[MS-B86bl] LiRaAgAs2 (I-4m2) (remark: doubtful: the average over energy may be far from the value at the Fermi level itself, and can even change the other way): density of states within about 0.4 eV of the Fermi energy = 0.213 states/eV per atom
[PET-OMAD-S+D3(BJ) (machine-learned potential)] InS3Si (P-31m): E_f = -0.73 eV/atom